Compound; System; Method; Remark; Shortest bond length Co-Co [Å]; Longest bond length Co-Co [Å]; Bond length Co-S (to the adsorbate) [Å]
uncovered (0001) face of cobalt; "surface Co atom (bonded to 9 Co, and to S of the adsorbate; 0.1 Å above the adsorbate-free surface's top heavy atom) beside intact adsorbed thiophene, coverage 1.19 per nm²"; r2SCAN+rVV10; at best metastable, as a reacted form is lower; 2.42; 2.55; 2.25